Computed values

Rh(Me-amd)(CO)$_{2}$-based thermal ALD of rhodium on rhodium (111) with CH$_{3}$OH as the second reactant, doses: 10 Pa for 2 s then 100 Pa for 10 s, with 5 s purges, Me-amd: N,N'-dimethylacetamidinate; a mean-field microkinetic model on RPBE//rev-vdW-DF2 (worse than guessing on published processes) (remark: this model missed its lab check; the model has no sink for the precursor's carbon, so any that stays limits growth; near this end, may be a numerical spike; near this end, growth that counts as self-limited may still rise with the dose); lowest temperature of the ALD window (scanned from 50 to 400 °C): 150 °C
thermal ALD Ir on Ir(111) (precursor: IrCp(CO)2, reactant: H$_{2}$O$_{2}$), doses: 10 Pa for 2 s then 100 Pa for 10 s, with 5 s purges; a mean-field microkinetic model on rev-vdW-DF2 (worse than guessing on published processes) (remark: this model missed its lab check; the precursor already loosens a ligand as it lands; the model has no sink for the precursor's carbon, so any that stays limits growth; rests on which adsorbates are assumed to crowd each other; the precursor may go on decomposing, so the real window may end far lower; the film may be impure); lowest temperature of the ALD window (scanned from 50 to 400 °C): 275 °C
Cp2Ru + HCOOH thermal ALD of Ru on an Ru(10-15) substrate, doses: 10 Pa for 2 s then 100 Pa for 10 s, with 5 s purges; a mean-field microkinetic model on r²SCAN+rVV10//rev-vdW-DF2 (worse than guessing on published processes) (remark: this model missed its lab check; every site acts as a step edge in the model; the precursor already loosens a ligand as it lands; the model has no sink for the precursor's carbon, so any that stays limits growth; near this end, the cycles swing, perhaps falsely, and their mean is taken); lowest temperature of the ALD window (scanned from 50 to 400 °C): 325 °C